Formula; Space group; System; Theory; Remark; Result
gas-phase dissociative electron attachment e⁻ + CH2tBu → tBu + CH2⁻; -; parent molecule: neopentyl radical; r2SCAN-D4//ωB97X-D3(BJ); not checked against measurements; thermochemical threshold energy at 0 K 3.18 eV
O-deficient, Lu-doped monoclinic ZrO2 (P21/c), 12.5% of cation sites holding Lu and 3.12% of O sites empty for charge neutrality; -; stress-free, one quasi-random Zr28Lu4O62 cell; HSE06 on r2SCAN+rVV10 geometries; not checked against measurements; theoretical band gap (counting any defect levels) 4.94 eV
Ru2Al3; I4/mmm, No. 139; off-center F on the Al site, the 2a Al site; r2SCAN meta-GGA; not checked against measurements; "formation energy relative to that of F's most stable site (extreme Ru-rich limit, where a native defect costs no energy) 1.92 eV; formation energy relative to that of F's most stable site (extreme Al-rich limit, where a native defect costs no energy) 5.38 eV; formation energy relative to that of F's most stable site (chemical potentials midway between their two extremes) 3.60 eV"
tetragonal (P42/nmc) Hf0.25Zr0.75O2 with Y on 12.5% of the cation sites and compensating vacancies on 3.12% of the O sites; -; stress-free, one quasi-random Zr21Hf7Y4O62 cell; r2SCAN+rVV10; the tetragonal cell is distorted, and is tetragonal only on average; "mean Bader charge of Y 2.26 e; mean Bader charge of Zr 2.69 e; mean Bader charge of Hf 2.73 e; mean Bader charge of O -1.37 e"
hydroxylated anatase TiO2(001) at a terminal OH coverage of 4.7 nm⁻²; -; "Ti atom (in Cl3Ti; bonded to 3 Cl, and to 2 O of the surface) of the adsorbed product of the step O-H* + TiCl4 → O-TiCl3* + HCl, coverage 0.78 per nm²"; r2SCAN ΔSCF on r2SCAN+rVV10 geometries; "its lab check passed, but had no case like this; the real surface's full reconstruction is left out; its calibration, in a metal, may not carry over; the product may have lower forms; less sure, as electrons probably drifted into a level that the hole pulls down; less sure for a transition metal in a compound"; core-level Ti 2p3/2 binding energy (from the vacuum level of the adsorbate-free surface, calibrated to one measured line) 463.38 eV
3C-SiC; -; point defect Na_i, charge +1, no free-carrier scattering; r2SCAN + T-matrix and Boltzmann transport; "this method missed its lab check on dopants that give free carriers; the defect's scattering is probably a little low; may not be converged in the phonon mesh"; "threshold defect concentration (lowering the lattice thermal conductivity at 300 K by 10%) 7.3e+18 cm⁻³; threshold defect concentration (lowering the lattice thermal conductivity at 300 K by 50%) 1.4e+20 cm⁻³"
non-crystalline In–Ga–Zn oxide with [In]:[Ga]:[Zn] = 3:1:1; -; O atom (neighbours Ga at 1.99 Å (which has 5 O), In at 2.16 Å (5 O), Ga at 2.20 Å (5 O), In at 2.38 Å (6 O)), defect-free, quenched sample 2, 1 eV broadening, energy scale calibrated to ZnO's measured peak; r2SCAN with a full core hole; "such values missed their lab check; a learned potential made the glass"; "onset of the O K-edge absorption (where the cross-section reaches 0.25 Mb) 531.27 eV; centroid of the O K-edge absorption (over 528 to 548 eV) 538.32 eV; peak energy of the O K-edge absorption (1st of 3 peaks) 533.4 eV; peak energy of the O K-edge absorption (2nd of 3 peaks) 539.2 eV; peak energy of the O K-edge absorption (3rd of 3 peaks) 546.9 eV"
gas-phase dissociation MoCl(OMe)⁺ → Mo(OMe) + Cl⁺; -; -; ωB97M-V//ωB97X-D3(BJ); not checked against measurements; dissociation energy at 0 K 9.88 eV
MoO2F + Cl⁺ + 2e⁻ channel in the electron ionization of gas-phase MoO2FCl; -; -; r2SCAN-D4//ωB97X-D3(BJ); not checked against measurements; thermochemical threshold energy at 0 K 17.46 eV
monoclinic HfO2(010) between W(110) electrodes; -; "W atom (bonded to 14 W at 2.69 to 3.19 Å; 4.4 Å into the electrode from the electrode's outer plane) in a stack"; r2SCAN meta-GGA; one small model of the interface; Bader charge of W (ground state) 0.01 e
bare TiN(100) surface; -; reaction Ru(EtCp)(dmpd) → Ru(dmpd)* + EtCp* (Ru(EtCp)(dmpd) = (2,4-dimethylpentadienyl)(ethylcyclopentadienyl)ruthenium), 1.16 nm² cell; r2SCAN+rVV10; "this method missed its lab check on barriers; a higher saddle may lie on the way; a lower path may exist; crowded by its periodic images"; "activation barrier (from the adsorbed state) 1.45 eV; transition-state energy (relative to the separated reactants) 0.27 eV"
amorphous Ta2O5 with 4.7 OH per 100 Å² of surface; -; reaction O-H* + HfCpCl3 → O-Hf(C5H5)Cl2* + HCl (HfCpCl3 = trichloro(cyclopentadienyl)hafnium), 1.27 nm² cell, gas at 10 Pa; transition-state theory on HSE06-D3(BJ)//r2SCAN+rVV10; "r2SCAN+rVV10 missed its lab check on sticking probabilities; one patch of a glass that a learned potential made; other bonds change too; the slab has a lower form; with estimated vibrations"; "log10 of the reverse rate constant in s⁻¹ (250 °C) 9.7; log10 of the reaction probability per collision (250 °C) 0.0"
one Hf atom on a free-standing h-BN monolayer with a four-atom vacancy (one N atom plus its three nearest neighbors removed); -; -; HSE06+rVV10 on r2SCAN+rVV10 geometries; the same calculation in r2SCAN+rVV10 missed its lab check; "binding energy (at its deepest site, against the free atom, positive if bound) 14.49 eV; energy relative to an adatom on the pristine sheet (at its deepest site) -13.71 eV"
the gas-phase insertion Zn(CH3)2 + SiF2 → Zn(SiF2CH3)(CH3); -; -; PW6B95-D3(BJ)//ωB97X-D3(BJ); the same calculation in ωB97M-V missed its lab check on activation energies; activation enthalpy at 298 K (from separated reactants, singlet path) -5.2 kJ/mol
Ru(0001) with 1 ML of H in fcc sites; -; N atom (bonded to 2 H and N) of intact adsorbed N2H4, coverage 0.99 per nm²; PBEsol ΔSCF on r2SCAN+rVV10 geometries; -; core-level N 1s binding energy (from the Fermi level, calibrated to one measured line) 399.75 eV
gaseous NbI5; -; -; ωB97X-D3(BJ); -; dipole moment 0.14 D